First-principles data

LDA run on HfZrSi2O8 in I-4m2, Al_Si (site 2 of 2), 1-in-6 replacement (remark: doubtful: it includes the strain energy of another functional's geometry) finished: substitution energy = 2.90 eV
GGA-PBEsol run on HfZrO4 in Cmmm, (010) facet, 13.8 Å thin film finished: computed smallest direct gap = 3.472 eV
r2SCAN+rVV10 run on ScGa3Al2N6 in Cm, neutral N vacancy (site 1 of 6), 36-atom cell, from the pure elements (remark: doubtful: it includes the strain energy of another functional's geometry) finished: defect formation energy = 5.22 eV
GGA-PBEsol run on Ti2CN in R-3m, Va_Ti (q = 0), 28-atom supercell finished: density of states within about 0.4 eV of the Fermi level = 0.215 states/eV per atom
GGA-PBEsol run on GaAlS3 in Cm finished: energy of formation = -0.84 eV/atom
r²SCAN run on LaTaN2O in Fmmm, Se_N (6-fold site), 1-in-12 replacement (remark: doubtful: it includes the strain energy of another functional's geometry) finished: substitution energy = 2.65 eV
r²SCAN run on Pt3IrSi4 in Cm finished: density = 12.46 g/cm³, mean distance to the nearest neighbour = 2.409 Å, lattice constant a = 11.04 Å, lattice constant b = 7.180 Å, lattice constant c = 5.989 Å, β of the conventional cell = 90.02 °
GGA-PBEsol run on InGaAl5PAs6 in Cm (remark: doubtful: it includes the strain energy of another functional's geometry) finished: energy of formation = -0.39 eV/atom
GGA-PBE run on hexagonal GaP, (10-10) facet, 6.7 Å thin film finished: electron affinity = 3.77 eV; vs experimental value: GaP (cubic, F-43m): electron affinity = 4 eV
GGA-PBEsol run on CrB-type NiB, (001) facet, 7.5 Å thin film (remark: doubtful: it includes the strain energy of another functional's geometry) finished: surface energy = 2.87 J/m2
rSCAN run on GeSi2 in P3m1, (11-20) surface, 3.9 Å film, hydrogen-capped finished: ionization energy = 5.24 eV
r²SCAN run on BiSbSe3 in Pnma, (100) facet, 11.6 Å thin film finished: ionization energy = 5.54 eV
HSE06@PBE run on ZrNCl, two-dimensional (2D) nanosheet finished: ionization energy = 7.34 eV
r²SCAN run on Na14Mn2O9 in P-3, H substituting for O (site 3 of 3), 1 in 9 (remark: doubtful: it includes the strain energy of another functional's geometry) finished: substitution energy = 4.95 eV
r²SCAN run on InGa2P3 in P63mc finished: lattice constant a = 3.946 Å, lattice constant c = 19.61 Å
GGA-PBEsol run on LaSc2BiO6 in R3 finished: static permittivity = 37.0